Computed values

Sc2Mo3O12 in Pbcn by r²SCAN => E_form -2.67 eV per atom